[r2SCAN+rVV10] CaYTeSe (space group R3m), (11-20) surface, 4.2 Å film (remark: doubtful: it includes the strain energy of another functional's geometry): surface energy σ = 0.85 J m⁻²